Calculated properties

monoclinic ReZr₈ (No. 12), (312̄) facet by r²SCAN => vacuum work function 3.9 eV
cubic AlRu₃Sc₄ (No. 229), (100) facet by r²SCAN => vacuum work function 3.2 eV